Calculated properties

- SnCSi6 (Pm): vdW-DF2 (remark: doubtful: it includes the strain energy of another functional's geometry) alloy formation enthalpy from the P3m1 parent compounds SnSi3 and CSi3 39.68 meV per atom
- SnC3Si12 (P3m1): vdW-DF2 (remark: doubtful: it includes the strain energy of another functional's geometry) alloy formation enthalpy from the P3m1 parent compounds SnSi3 and CSi3 30.31 meV per atom